Calculated properties

PtSe (P42/mmc) was studied in HSE06 with spin-orbit coupling, where its excess of the least direct gap over the band gap by HSE06 with spin-orbit coupling equals 0.12 eV and its narrowing of HSE06's band gap by spin-orbit coupling equals -0.15 eV.
Within r2SCAN meta-GGA, a neutral selenium vacancy in In2TeSe (Pm) (Se-rich) is found to have a formation energy of 2.58 eV.
Within r2SCAN meta-GGA, the CuPdS2 (20-1) surface (C2/m) is found to have a work function of 6.08 eV.
LiBi3Si2O9 (P21/c) was studied in DD-r2SCANH with spin-orbit coupling, where its calculated band gap equals 4.88 eV.
Na8Tl7Ni8SbF48 (P3) was studied in HSE06 hybrid DFT, where its volume equals 14.3 Å³/atom.
Within r2SCAN meta-GGA, cadmium metaarsenate (P-31m) is found to have a shear modulus of 70 GPa and a Young's modulus of 181 GPa.
Within LDA against the same mixture relaxed again, In6WO12 (R-3) (compare: mixture) is found to have an energy in LDA above the mixture of its competing phases of 6 meV per atom.
Within r2SCAN+rVV10, the (0001) surface of TlBiTe2 (R-3m) is found to have an ionization potential of 4.27 eV.
the A15 Mo3Ga (310) surface (Pm-3n) was studied in r2SCAN meta-GGA, where its work function equals 4.39 eV.
NaNbS2 (P63/mmc) was studied in r2SCAN+rVV10, where its shear modulus equals 57 GPa and its Young's modulus equals 140 GPa.
Within r2SCAN meta-GGA, the D019 MoRh3 (0001) surface (P63/mmc) is found to have a surface energy of 2.54 J/m2.
Within r2SCAN+rVV10, the Sc3Bi2Te (131) surface (C2/m) is found to have a surface energy of 0.59 J/m2.